Simulation summary

Within r2SCAN+rVV10, the reaction SbH3(g) → SbH2* + H* (dissociative adsorption) at neighbouring atoms of two dimers in one row (bare Si and bare Si) on clean Si(001)-2×1 (2.36 nm² cell) is found to have a transition-state interatomic distance of the Sb–Si bond made in the reaction of 3.03 Å, a transition-state interatomic distance of the H–Si bond made in the reaction of 1.95 Å, a R(Sb-H) in the transition-state geometry, bond broken of 1.90 Å and a ν_i(TS), lower bound of 216 cm^-1.